DD-PBE0 on HSE06 geometries gives Cd at the Si position in beta-N4Si3 (net charge -1, electron spin 1/2, roughly Cs local symmetry) a net spin on all the Cd atoms of 0.01 electrons, a net spin on all the N atoms of 0.98 electrons and a net spin on all the Si atoms of 0.01 electrons.
PBE0-D3(BJ)/SMD//B3LYP-D4 gives the aqueous reaction with reactants SiH2(NH2)(SiH3) and H2O2 and products SiH2(NH2)(OSiH3) and H2O (1 M in pure H2O, no dissociation, no explicit solvent waters) (remark: checked against only a few measurements) a Gibbs energy of reaction at 25 °C of -506.9 kJ/mol.
r2SCAN on r2SCAN+rVV10 geometries predicts that a surface Hf atom (bonded to 5 O and N, and to F of the adsorbate; 1.3 Å below the adsorbate-free surface's top heavy atom) beside intact adsorbed SiF4 on aminated m-HfO2(001) surface with bridging NH2 and bridging OH coverages of 3.8 and 3.8 nm⁻², respectively (coverage 0.95 × 10¹⁴ cm⁻²) (remark: the surface is metastable, as it has a lower form) has a Bader charge of Hf (ground state) of 2.64 e and a Bader charge of Hf (with the core hole, counting its charge) of 2.78 e.
G0W0@ωB97X-D3(BJ)//ωB97X-D3(BJ) predicts that gaseous PFBr (name: bromofluorophosphorus) (remark: not checked against measurements) has a binding energy of occupied level 1 (counted from the highest, with levels of like energy grouped) of 8.9 eV, a binding energy of occupied level 2 (counted from the highest, with levels of like energy grouped) of 11.4 eV, a binding energy of occupied level 3 (counted from the highest, with levels of like energy grouped) of 11.6 eV, a binding energy of occupied level 4 (counted from the highest, with levels of like energy grouped) of 11.9 eV, a binding energy of occupied level 5 (counted from the highest, with levels of like energy grouped) of 12.2 eV and a binding energy of occupied level 6 (counted from the highest, with levels of like energy grouped) of 12.3 eV.
DFT-HSE06 predicts that interstitial silicon near the interface of SiO2 on Si3N4 (2.3 Å into amorphous Si3N4 from interface 1, bonded to 2 N at charge +2 and to 1 N + 3 Si at charge -2) (remark: one site in one model; its rebonding leaves an atom further out short of a bond; this method missed its lab check) has a transition level above valence band of amorphous Si3N4 (+1/0) of 2.52 eV, a transition level below conduction band of amorphous Si3N4 (+1/0) of 1.92 eV, a transition level above valence band of amorphous SiO2 (+1/0) of 4.94 eV and a transition level below conduction band of amorphous SiO2 (+1/0) of 2.53 eV.
r2SCAN+rVV10 gives the reaction H(g) → H(surface) on initially bare rutile SnO2(110), after adsorbing 9.3 H per nm² (1.29 nm² cell) (remark: not checked against measurements; a rebuilt layer, which a real surface needn't reach; sensitive to the slab's thickness) a mean reaction energy (from zero up to this coverage) of -2.89 eV.
ωB97M(2) with measured sublimation enthalpies and rev-vdW-DF2's formation energy of the solid predicts that the reaction 5 Mo(C6H6)2(g) + 3 SiH3N(CH3)2(g) → Mo5Si3(s) + 10 C6H6(g) + 3 CH3NCH2(g) + 6 H2(g) (remark: the same calculation in ωB97M-V missed its lab check) has a reaction enthalpy at 298 K of -5.77 eV.
DFT-r2SCAN predicts that an O atom (bonded to 4 Zn; 2.90 Å from the defect) at an O vacancy (charge +2; the missing O was bonded to 1 In, 1 Ga and 1 Zn; nearest metals Zn at 1.9 Å, In at 2.2 Å, Zn at 2.5 Å, Ga at 3.1 Å and Zn at 3.4 Å) in a-InGaZnO4 (cooling rate 270 K/ps) (remark: such values missed their lab check; a learned potential made the glass; includes a lasting rearrangement of the glass) has a quadrupole coupling C_Q of ¹⁷O of 2.41 MHz and a field-gradient asymmetry η of 0.67.
DFT-r2SCAN predicts that Fe on Si's site at the perfect 60° dislocation in Si (space group Fd-3m) (Burgers vector 1/2⟨110⟩, line along ⟨110⟩, glide plane (111), core structure: glide set, with a 5/7 ring and its core atoms paired along the line, one defect per 15.4 Å of line) (remark: this method missed its lab check) has a binding energy to the dislocation (positive if they attract, Fermi level 0.21 eV above the valence band) of 1.58 eV and a binding energy to the dislocation (positive if they attract, Fermi level 0.34 eV above the valence band) of 1.58 eV.
r2SCAN-D4/SMD//B3LYP-D4 predicts that the wet-etch step in which H3PO4 in water breaks the Si-O bond of the SiO2 cluster model Si(OH)2F-OSiH3 (no additional explicit waters, 1 M etchant, associative pathway) (remark: this method missed its lab check) has a Gibbs energy barrier at 25 °C (largest rise from the reactants or any minimum reached first) of 54.4 kJ/mol and a log10 of the Eyring rate per bond in s⁻¹ (25 °C, 1 mol/L of etchant) of 3.3.
HISS predicts that an O vacancy near the interface of SiO2 on the polar faces of Al0.25Ga0.75N (5.9 Å into the amorphous SiO2 from interface 1, the metal face, (0001), of Al0.25Ga0.75N against SiO2, total charge +1, reaction: among the atoms of Si-H-Si, a step that breaks O-Si and Si-H and forms Ga-O and O-H) (remark: one path at one site in one model; a more direct path may be much lower; may include a change elsewhere in the stack; more than one step, with one saddle converged; not checked against measurements) has a forward barrier of 3.86 eV and a reverse barrier of 0.59 eV.
DFT-HSE06 predicts that an added N atom (bonded to 1 N at 1.25 Å and 2 Ga at 1.88 to 1.92 Å; 1.1 Å into the amorphous InGa3Zn2O8 from the interface) at an O vacancy with 2 N in place of 2 O beside it (charge +6; 0.5 Å into the amorphous InGa3Zn2O8 from the interface) in a stack of amorphous HfO2/amorphous InGa3Zn2O8 heterostructure (remark: one small model of the interface; includes a wider rearrangement of the stack; an unsure alignment; atoms move off their sites; the defect has rebonded away from its first site) has an intrinsic-atomic-orbital (IAO) charge of N (ground state) of -0.44 e.
DFT-HSE06 gives oxygen interstitial near the heterointerface of an amorphous ZrO2 film on amorphous SiO2 (on the a-ZrO2 side, 0.6 Å from interface 1, bonds: 2 O at charge +2, 2 Si and 1 Zr at charge -2) (remark: one site in one model; the defect moves or rebonds away from this site; its depth differs with its charge; this method missed its lab check; includes rebonding) a vertical level above valence band of amorphous ZrO2 (charge +2 to +1) of 4.93 eV, a relaxation energy after the vertical transition (charge +2 to +1) of 4.86 eV and a mass-weighted displacement ΔQ between the charge states (+2/+1) of 18.2 amu^½ Å.
DFT-r2SCAN predicts that Ca at the Al position complexed with a vacancy on the Al sublattice in wurtzite AlN (space group P63mc) (total spin moment of 2 μB in the -2 charge state and 1 μB in the -3 charge state, with a metastable structure in the -2 charge state) (remark: the pair isn't bound at some charges; such barriers missed their lab check, and real ones can be far lower) has a Marcus capture barrier (electron capture at charge -2) of 2.31 eV and a Marcus capture barrier (hole capture at charge -3) of 1.19 eV.
ωB97X-D3(BJ) gives a gas-phase ligand-exchange intermediate (reactants WO2Cl2 + In(CH3)3, products WO2(CH3)Cl + In(CH3)2Cl) (singlet, W–Cl not yet broken, W–C already formed, no other reacting bond present) a In-Cl distance (bond that the reaction forms) of 3.72 Å and a In-Cl Mayer bond order (bond that the reaction forms) of 0.00.
r2SCAN+rVV10 predicts that the etch step (*O)3Si(OCH3) + HF(g) + HF(g) → (*O)2SiF(OCH3) + *OH + HF(g) (HF breaking the Si-O back bond, with a second HF as the proton's relay) on α-cristobalite SiO2(101) with 4.9 OCH3 per nm² (1.63 nm² cell) (remark: this method missed its lab check on barriers; a better way to the gas may need less) has an overall barrier (largest rise from any state to a later one, desorption included) of 1.33 eV.